Zr₂IrAl₃ (P6₃/mmc) | DFT-r2SCAN | largest atomic magnetic moment 0.38 Bohr magnetons | magnetisation μ0M 0.16 T | magnitude of the spin polarisation P at the Fermi energy 31 % | ferromagnetic stabilization energy relative to the lowest competing magnetic order 23 meV per magnetic atom
HfFe₆Ge₄Si₂ (P6/mmm) | DFT-r2SCAN | largest atomic magnetic moment 2.44 Bohr magnetons | magnetisation μ0M 0.00 T | magnitude of the spin polarisation P at the Fermi energy 0.00 % | ferromagnetic stabilization energy relative to the lowest competing magnetic order -35 meV per magnetic atom